DFT results

crystal & symmetry & theory & remark & volume [Å³ per atom] \\
\hline
Pb2CoLaSi & No. 42 & MACE-MPA-0 (machine-learned potential) & - & 23.8 \\
Hf3ZrMn2GaSb2 & Amm2 & HISS & not the ground state; doubtful: it relaxed to a cell whose proportions differ from the given one's by over 8% & 21.5 \\